Simulation summary

formula  space group  system  method  remark  formation energy [eV]
FeNi3B4  Pm  neutral vacancy on the iron sublattice (V_Fe), 32-atom cell, from the pure elements  PBEsol  -  2.34
hexagonal lanthanum oxysulfide  -  neutral vacancy on the sulfur sublattice (V_S), 30-atom cell, from the pure elements  MACE-MPA-0 (machine-learned potential)  -  4.64
C49 hafnium disilicide  -  neutral vacancy on the hafnium sublattice (V_Hf), 30-atom cell, Hf-rich  PBE  doubtful: it includes the strain energy of another functional's geometry  3.05
ZrSnSe4  -  neutral antisite selenium on the tin sublattice (Se_Sn) in a sheet, 36-atom cell, from the pure elements  PBE  doubtful  1.46
zinc-blende Sn0.5Ge0.5  -  neutral vacancy on the tin sublattice (V_Sn), 32-atom cell, Sn-rich  PBE  -  2.60
LiCaP  P31m  neutral vacancy on the phosphorus sublattice (V_P) (next to 3 Ca and 6 Li), 27-atom cell, from the pure elements  MACE-MPA-0 (machine-learned potential)  -  3.76
HfNbS4  P-3m1  neutral lithium at an interstitial site (Li_i), 24-atom cell, from the pure elements  SevenNet-l3i5 (machine-learned potential)  doubtful: it includes the strain energy of another functional's geometry  -1.92
Ga4TeSeS2  P3m1  neutral antisite gallium on the tellurium sublattice (Ga_Te), 32-atom cell, from the pure elements  MACE-MPA-0+D3(BJ) (machine-learned potential)  -  1.68
SnCSi  P3m1  neutral vacancy on the carbon sublattice (V_C) (next to 1 Si), 24-atom cell, from the pure elements  PW91  doubtful: it includes the strain energy of another functional's geometry  0.37
BiCuSeO  P4/nmm  neutral vacancy on the bismuth sublattice (V_Bi), 32-atom cell, from the pure elements  PBE+D4  doubtful: it includes the strain energy of another functional's geometry  2.19
HfSiO4 (hafnium silicate)  Pmn21  neutral oxygen interstitial (O_i), 48-atom cell, from the pure elements  PBEsol  -  1.78
BiSb3Se3Te3  Pm  neutral antisite selenium on the tellurium sublattice (Se_Te) (next to 2 Bi and 1 Sb), 40-atom cell, from the pure elements  rev-vdW-DF2  doubtful: it includes the strain energy of another functional's geometry  -0.29
ordered LiCl0.5I0.5  R-3m  neutral antisite iodine on the chlorine sublattice (I_Cl), 28-atom cell, from the pure elements  r2SCAN  doubtful: it includes the strain energy of another functional's geometry  1.12
Ge4SnSiN8  P1  neutral Si-on-Ge antisite (site 3 of 4), 28-atom cell, from the pure elements  PW91  doubtful: it includes the strain energy of another functional's geometry  -2.31
WSiC2  P63mc  neutral vacancy on the tungsten sublattice (V_W), 32-atom cell, from the pure elements  PBEsol  -  2.62
Cd2ZnS3  Imm2  neutral Cd vacancy, 30-atom cell, from the pure elements  r2SCAN+D4  doubtful: it includes the strain energy of another functional's geometry  4.58
In2GaAlO6  P-6m2  neutral antisite aluminum on the indium sublattice (Al_In), 30-atom cell, from the pure elements  PBEsol  doubtful: it includes the strain energy of another functional's geometry  -2.80
MgZn2O3  P3m1  neutral antisite magnesium on the zinc sublattice (Mg_Zn) (site 1 of 2), under +0.75% of biaxial strain in the (0001) plane ({111} on the underlying cubic axes), 24-atom cell, from the pure elements  PBE  -  -2.42
Co3NiSi8  Pm-3m  neutral antisite nickel on the cobalt sublattice (Ni_Co), 24-atom cell, from the pure elements  rSCAN  doubtful: it includes the strain energy of another functional's geometry  -0.03
nickeline (NiAs)  P63/mmc  neutral Ni-on-As antisite, 32-atom cell, As-rich  PBEsol  -  2.03
In6PAs5  Cm  neutral As vacancy (site 5 of 5), 36-atom cell, from the pure elements  r2SCAN+D3(BJ)  doubtful: it includes the strain energy of another functional's geometry  3.03
Ga2S2Te  I41md  neutral vacancy on the sulfur sublattice (V_S), 40-atom cell, from the pure elements  PBE+D3  doubtful: it includes the strain energy of another functional's geometry  2.52
WMoS2Se2  P1  neutral S vacancy (site 3 of 4), 24-atom cell, from the pure elements  PBE+D3(BJ)  doubtful: it relaxed to a cell whose proportions differ from the given one's by over 8%  3.58
GeSi7  Pm  neutral Ge-on-Si antisite (site 1 of 7), 32-atom cell, Ge-rich  LDA  doubtful: it includes the strain energy of another functional's geometry  0.03
ordered PtGe0.5Si0.5  Pmma  neutral antisite germanium on the platinum sublattice (Ge_Pt) (next to 2 Ge and 4 Si), 32-atom cell, from the pure elements  PBE  doubtful: it includes the strain energy of another functional's geometry  3.84
Pb3C2Ge  P3m1  neutral Ge vacancy, 24-atom cell, from the pure elements  revPBE+D3(BJ)  -  -1.26
Hg2Zn3S2Se3  Cm  neutral Hg vacancy (next to 1 S and 3 Se), 30-atom cell, from the pure elements  PBE  doubtful: it includes the strain energy of another functional's geometry  0.68
ordered Hf0.5Ti0.5O2  Pc  neutral vacancy on the oxygen sublattice (V_O) (next to 2 Hf and 2 Ti), 24-atom cell, from the pure elements  SevenNet-0 (machine-learned potential)  doubtful: it relaxed to a cell whose proportions differ from the given one's by over 8%  5.87
ZrO2 (zirconia)  Pnma  neutral vacancy on the oxygen sublattice (V_O) (2-fold site), 24-atom cell, O-rich  PBEsol  -  6.56
ordered In1.5Al0.5O3  R3  neutral antisite indium on the aluminum sublattice (In_Al), 40-atom cell, from the pure elements  LDA  doubtful  4.14
GaAs (gallium arsenide)  -  neutral arsenic interstitial (As_i), 32-atom cell, As-rich  r2SCAN  doubtful: it includes the strain energy of another functional's geometry  3.84
double perovskite cesium silver indium bromide  Fm-3m  neutral vacancy on the indium sublattice (V_In), 40-atom cell, from the pure elements  LDA  doubtful: it includes the strain energy of another functional's geometry  3.63